Computed values

LaRh₂Zn₃ (space group No. 191) ([1-100] axis strained uniaxially by +2%) was studied in HSE, where its softest optical mode frequency at q = 0 (negative if unstable) equals 84.78 cm⁻¹.
GaIr₂Mg (space group No. 123) was studied in r²SCAN, where its single-crystal elastic constant C33 equals 327.5 GPa, its single-crystal elastic constant C44 equals 119.4 GPa, its Poisson's ratio νH in the Hill approximation equals 0.278, its longitudinal wave velocity of the polycrystalline aggregate equals 4.991 km/s, its transverse sound velocity vt of the polycrystalline aggregate equals 2.767 km/s and its θD from elastic constants equals 380.3 K.
Within vdW-DF-cx, Al₅As₄In₂P₃ (space group No. 160) is found to have a computed lowest direct band-gap energy E_dir of 1.124 eV.
HfAgCu (space group P4/nmm) was studied in HSE, where its V/N equals 17 Å³ per atom.
LiGaTe2 (space group R-3m) was studied in PET-MAD-S 1.6 (machine-learned potential), where its bulk modulus B0 equals 36 GPa.
PbS₅Sn₄ (space group No. 166) was studied in SCAN+rVV10, where its V/N equals 25 Å³ per atom.
AgAu₂Mg₂Y₂Zn (space group No. 115) was studied in r²SCAN+SOC, where its ΔHf equals -0.6 eV atom⁻¹.
CaMg₂Sb₂ (space group No. 164) (at 8 GPa) was studied in GW (G0W0@PBE), where its computed band gap equals 1.1 eV.
Cd₂MgTe₃ (space group No. 9) was studied in mTASK, where its computed lowest direct band-gap energy E_dir equals 3.011 eV.
Within GGA-PBEsol, As₄BGa₄Sb (space group No. 160) is found to have a bulk modulus B0 of 70 GPa.
Al₄AsSb₃ (space group No. 38) (at 1 GPa) was studied in PET-OMat-S (machine-learned potential), where its κl,avg (300 K) equals 28.60 W/(m K) and its direction-averaged lattice contribution to the thermal conductivity at room temperature with every element isotopically pure equals 29.10 W/(m K).
Within r²SCAN, Ru₂Sc₃Tl (space group No. 123) is found to have a V/N of 18 Å³ per atom.